Computed values

* Si diffusion within the Σ5 symmetric tilt grain boundary with (310) boundary plane and [001] tilt axis in fcc Cu: RPBE (remark: the same calculation in r2SCAN missed its lab check) segregation energy from its most stable site in bulk Cu (negative if bound) -0.31 eV